First-principles data

orthorhombic TiP2S6 (110) covered by tetragonal Ta4N5 (001)
functional: r²SCAN+rVV10
remark: this method failed a lab check: work of separation
W_sep: 1.01 J m⁻²

anti-PbCl2-type cesium sulfide (101) covered by tetragonal potassium tetrachloroplatinate (201)
functional: r²SCAN+rVV10
W_sep: 0.312 J m⁻²
shortest interatomic distance across the interface: 2.92 angstrom
interface dipole: 1.14 eV

P-3m1 HfTe2(0001) on Pnma NiSi(001)
functional: r²SCAN+rVV10
W_sep: 0.640 J m⁻²
shortest interatomic distance across the interface: 2.62 angstrom
work function difference (HfTe2 minus NiSi): 0.207 eV

P4132 Ta3Al2C(100) on P-3m1 Co2AlSi2(11-20)
functional: r²SCAN+rVV10
W_sep: 3.52 J m⁻²
shortest interatomic distance across the interface: 1.94 angstrom
work function difference (Ta3Al2C minus Co2AlSi2): -0.749 eV

tetragonal barium titanate (110) covered by cubic potassium hexachloroplatinate (110)
functional: r²SCAN+rVV10
W_sep: 0.523 J m⁻²
shortest interatomic distance across the interface: 2.62 angstrom
interface dipole: -0.152 eV

monoclinic Rb2PaF7 (001) covered by tetragonal platinum(II) sulfide (101), fit 2
functional: r²SCAN+rVV10
W_sep: 0.463 J m⁻²
shortest interatomic distance across the interface: 2.20 angstrom
interface dipole: 2.13 eV

tetragonal Ag2BaGeS4 (110) covered by hexagonal YCu5 (10-10)
functional: r²SCAN+rVV10
remark: this method failed a lab check: work of separation
W_sep: 1.75 J m⁻²

P-3m1 HfS2(0001) on I4/mmm Na4OI2(001)
functional: r²SCAN+rVV10
W_sep: 0.202 J m⁻²
shortest interatomic distance across the interface: 3.66 angstrom
interface dipole: 0.606 eV